Computed values

We ran GGA-PBEsol on tetraberyllium boride (Be₄B) (space group P4/nmm) and found that its density of states within about 0.4 eV of the Fermi energy is 0.089 states/eV per atom.

We ran r²SCAN on the P_O defect (site 1 of 3) in hexagonal perovskite Ba₅Ta₄O₁₅ (1 of 15 replaced) (remark: doubtful) and found that its net spin magnetisation per cell is 0.375 Bohr magnetons and its maximum spin magnetic moment on a single atom is 0.186 Bohr magnetons.

We ran LDA on a two-dimensional (2D) nanosheet of Ge₃AsP₂ (space group C2/m) (1L) and found that its IP is 5.54 eV.

We ran HSE on the Re_Li defect in antifluorite dilithium oxide (2.5% Re-doped) and found that its unit cell dimension a is 4.657 Å and its relative change in volume per atom is 6.007 %.

When ordered Ga₀.₅Al₀.₅P₀.₇₅Sb₀.₂₅ (space group P3m1) is calculated with r²SCAN, the unit cell dimension a is 3.971 Å and the length of lattice vector c is 13.12 Å.

We ran r²SCAN on Sn substituting for Al in TaFe2Al (space group P4/mmm) (1 in 8) and found that its unit cell dimension a is 4.134 Å, its length of lattice vector c is 3.008 Å, its ⟨dNN⟩ (dopant site, 8-fold coordination) is 2.593 Å and its relative change in volume per atom is 1.377 %.

When CaRu₂Ga₃ (space group Cmcm) is calculated with r²SCAN, the density of states within about 0.4 eV of the Fermi energy is 0.541 states/eV per atom.

When the Mn_Ir defect in MoIr₂Al (space group P4/mmm) (1 of 16 replaced) is calculated with GGA-PBEsol, the density of states within about 0.4 eV of the Fermi energy is 0.406 states/eV per atom.

We ran PBEsol+DMFT on the V_O (q = 0) defect (site 1 of 2) in NiCr₂TiO₆ (space group R3) (simulation box of 40 atoms) and found that its largest persistent d-electron local moment in the paramagnet is 3.674 Bohr magnetons and its maximum short-time (τ = 0) d-shell moment is 3.776 Bohr magnetons.

We ran HSE on the (001) face of ScFe₄P₂ (space group P4₂/mnm) (3.5-Å-thick slab) and found that its net spin moment is 1.58 μB/atom.

We ran HSE on the (110) surface of TiVO4 (space group I41md) (11.4 Å film) and found that its calculated bandgap is 1.32 eV.

We ran GGA-PBEsol on Ba4RhO6 (space group I4/mmm) and found that its density of states within about 0.4 eV of the Fermi energy is 0.360 states/eV per atom.